First-principles data

CuNi$_{3}$ (No. 221), under 4 GPa by LDA (VWN) => average v$_{F}$ 2.454 10⁵ m/s, largest local magnetic moment (spin contribution) 0.428 μ_B
fluorite-type SnO$_{2}$ (No. 225), cell parameters taken from ZrO$_{2}$ by LDA => hole eff. mass (directional harmonic avg.) 1.051 m₀
TiO$_{2}$ (No. 137), under 7.5 GPa by HSE06 => calculated E$_{g}$ 3.88 eV [measured: TiO2 (phase not stated) at ambient pressure: band gap = 3.2 eV (bulk)]
HfZrTi2Si4 (Pm) by PBEsol => DOS near E$_{F}$ (about ±0.2 eV) 0.283 states/eV per atom